Calculated properties

- In3GaSeS3 [Pm], -2% biaxial strain in the (001) plane: HISS+SOC cell volume per atom 24.4 Å³ per atom